Computed values

Calculations on the antiphase domain boundary on (110) in zinc sulfide in F-43m, cubic (laterally shifted from the ideal geometry, n = 2×10²⁰ cm⁻³) with HSE06 on r²SCAN geometries (remark: not checked against measurements; the cell has little or no gap) yield a fault energy per unit area of 2521 mJ/m².

With DFT-r2SCAN, we obtain for the (3,1) single Shockley-type stacking fault on (0001) in silicon carbide in P6_3mc, hexagonal (4H stacking, Zhdanov sequence taken in the direction of the Si face, stretched by 3% along the plane normal, with the work term for that stress held constant) (remark: not checked against measurements) a fault energy per unit area of 13.0 mJ/m².